Computed values

Within r²SCAN, Mo$_{10}$Si$_5$P [I422] is found to have a Mo 4d PDOS per atom integrated over occupied states of 5.4, a band center ε_4d − E$_F$ of occupied Mo states of -3.15 eV, a Si 3p PDOS per atom integrated over occupied states of 2.7, a band center ε_3p − E$_F$ of occupied Si states of -4.51 eV, a P 3p PDOS per atom integrated over occupied states of 3.4 and a band center ε_3p − E$_F$ of occupied P states of -6.12 eV.